Simulation summary

Crystal & Symmetry & Method & ΔE$_f$ [eV atom⁻¹] \\
\hline
orthorhombic AcRuGe$_2$ & No. 63 & r²SCAN & -0.71 \\
orthorhombic LaThPbSb & No. 25 & r²SCAN & -1.00 \\
tetragonal LaIrAs & No. 109 & r²SCAN & -1.17 \\
tetragonal HoOsIrP$_2$ & No. 129 & r²SCAN & -1.00 \\